DFT results

Within DFT (PBEsol), sulfur-site nitrogen (site 4 of 5) in Pt1 S7 Se1 Sn3 in Cm (on 1 of 14 sublattice sites) is found to have a total spin moment per cell of 1 μB and a highest spin magnetic moment among all atomic sites of 0.571 μB.
Within r2SCAN meta-GGA, palladium-site antimony (site 2 of 2) in Ba2 Ca1 O6 Pd3 in Fmmm (on 1 of 6 sublattice sites) is found to have a total spin moment per cell of 1 μB and a highest spin magnetic moment among all atomic sites of 0.652 μB.